formula	space group	method	elastic tensor component C13 [GPa]	elastic tensor component C33 [GPa]	elastic tensor component C44 [GPa]	Voigt-Reuss-Hill Poisson ratio ν_VRH	longitudinal sound speed in the polycrystalline material [km/s]	S-wave velocity of the polycrystalline material [km/s]
rhombohedral ordered Mg0.75Zn0.25Se0.5Te0.5	R3m	DFT-PBEsol	29.41	75.13	13.60	0.340	4.054	1.998